Compound  Space group  Method  Remark  ΔE_mix vs. Cmc21 SiSe and Cmc21 SiS [meV atom⁻¹]
Si4Se3S  P1  HSE06  doubtful: it includes the strain energy of another functional's geometry  2.729